Computed values

formula	space group	system	theory	remark	result
surface reaction SiF3CH3* → SiF2CH3* + F* on the Si-terminated MnP-type RhSi(011) surface (axes b < a < c)	-	-	rev-vdW-DF2	not checked against measurements	reaction energy E_rxn, non-interacting separate adsorbates -0.71 eV
breaking of the Ge-Si bond in a cluster model of SiGe, GeH2(OH)-SiH3, on reaction with OH⁻ in the aqueous phase	-	3 additional explicit H₂O, etchant at 1 mol L⁻¹, associative reaction path	ωB97M-V/SMD//B3LYP-D4	this method missed its lab check	electronic energy of the pre-reaction complex with respect to the separated reactants -43.8 kJ mol⁻¹; electronic energy of TS1 (Ge–O bond formation and H transfer) relative to the separated reactants -19.5 kJ mol⁻¹; electronic energy of intermediate 1 (adduct) referenced to the infinitely separated reactants -38.8 kJ mol⁻¹; ΔE(TS2, Ge–Si cleavage) relative to separated reactants 30.5 kJ mol⁻¹; electronic energy of the second intermediate (bond cleaved, new group on the central atom) relative to the separated reactants 9.2 kJ mol⁻¹; third-step (H transfer) transition-state electronic energy relative to the reactants at infinite separation 37.5 kJ mol⁻¹
amorphous indium gallium oxide with an atomic In:Ga ratio of 3:1	-	O atom (neighbours In at 2.12 Å (which has 5 O), In at 2.15 Å (5 O), In at 2.20 Å (5 O), In at 2.27 Å (6 O)), non-defective cell, melt-quench realization 4	LAK ΔSCF on r2SCAN geometries	not checked against measurements; a learned potential made the glass	oxygen 1s core-level binding energy minus its mean value in the film without defects 0.28 eV
amorphous SiO2 with a methylated surface, used as a model of SiOCH, having 2.8 Si-CH3 and 1.4 OH per square nanometer	-	reaction [C4H11O3Si]* + Ru(tmm)(CO)3 → [C4H11O3Si]Ru(tmm)(CO)2* + CO (Ru(tmm)(CO)3 = tricarbonyl(trimethylenemethane)ruthenium) at a full inhibitor layer of butyltrihydroxysilane (bound by Si(nBu)(OH)3 → SiC4H11O3* + H*; 2.8 per nm²), less one molecule per cell,, surface cell area 1.45 nm²	HSE06-D3(BJ)//r2SCAN+rVV10	not checked against measurements; one patch of a glass that a learned potential made; the slab may have a lower form	energy of the adsorbed products relative to the separated reactants 0.71 eV; energy of the separated products relative to the separated reactants 0.85 eV
missing oxygen atom in amorphous Ga-Zn oxide with an Ga-to-Zn atomic ratio of 1:5	-	sample average	HSE06 (relaxed in HSE06)	a learned potential made the glass; not checked against measurements; the RPA puts such levels lower in energy	thermodynamic (+2/0) level measured downwards from the conduction band minimum, with the site optimized separately for each charge state 0.07 eV
amorphous phase of In-Ga-Zn-O with 5:1:6 cation stoichiometry	-	36 Zn atoms, non-defective cell, melt-quench realization 1	LAK on r2SCAN geometries	such values missed their lab check; a learned potential made the glass	mean absolute ⁶⁷Zn NQCC (C_Q) over all Zn nuclei 20.8 MHz; average magnitude of C_Q(⁶⁷Zn) for the 23 Zn atoms bonded to 4 O 19.3 MHz; average magnitude of C_Q(⁶⁷Zn) for the 11 Zn atoms bonded to 5 O 18.3 MHz
IGZO	R3m	B atom occupying an In lattice site (BIn)	DD-RSH-CAM	the carriers may be the host's own; a charge may not be stable; a further charge may be stable	highest stable charge state 2 e
amorphous HfO2 surface with an OH density of 6.7 nm⁻²	-	reaction [C4H9S]* + Hf(MeCp)2Me2 → Me* + [C4H9S]Hf(MeCp)2Me (Hf(MeCp)2Me2 = dimethylbis(methylcyclopentadienyl)hafnium) at a full inhibitor layer of butanethiol (bound by BuSH + OH* → C4H9S* + H2O; 3.3 per nm²), supercell area 1.19 nm², p_gas = 10 Pa	transition-state theory on ωB97M-V//r2SCAN+rVV10	not checked against measurements; an unconfirmed saddle; one patch of a glass that a learned potential made; with estimated vibrations	Arrhenius activation energy E_a with the adsorbed state as initial state, T = 250 °C 1.28 eV; log10 of the rate constant from the adsorbed state in s⁻¹ at 250 °C -1.4; log10 γ (γ = reaction probability per collision) at 250 °C -11.6
fluorine-terminated bixbyite-type In2O3(111) with a F surface density of 3.4 nm⁻²	-	reaction InI* + F* + SiI4(g) → InI2* + SiFI3(g) at a top In atom (originally bonded to 3 O and 3 F), 1.78 nm² supercell	r2SCAN+rVV10	not checked against measurements; a state may be metastable	ligand uptake energy (negative = exothermic) -0.94 eV
the second transition state in the aqueous cleavage of the Si-O bond of Si(OSiH3)2(SiH3)-OSiH3 (a cluster model of silicon's native oxide) by HF2⁻	-	3 further explicit waters, etchant at 1 mol/L, associative path; at this point: Si-O breaks and H transfer	B3LYP-D4/C-PCM	-	internuclear distance of the scissile Si–O bond to the leaving group 2.278 Å; abs(ν_imag) 83 cm⁻¹
Li4RhH4	I4/m	structure optimized with r2SCAN	r2SCAN	-	ρ₀λ product along a (constant mean free path approximation) 25.2 ×10⁻¹⁶ Ω m²; resistivity–mean free path product for transport along c, constant-λ approximation 14.8 ×10⁻¹⁶ Ω m²; resistivity-mean free path product ρλ in the constant-λ approximation (from the orientationally averaged conductivity) 20.4 ×10⁻¹⁶ Ω m²
nitrogen substituting for oxygen in amorphous indium zinc oxide with In:Zn = 2:1	-	charge -1, as a nitride ion, with N bonded to In at 2.10 Å, In at 2.12 Å, In at 2.13 Å, In at 2.16 Å	r2SCAN	a learned potential made the glass; in a larger cell the conduction band may take its electrons	highest harmonic LVM wavenumber of the defect in a rigid host 672 cm⁻¹; Bader charge on that N atom -1.51 e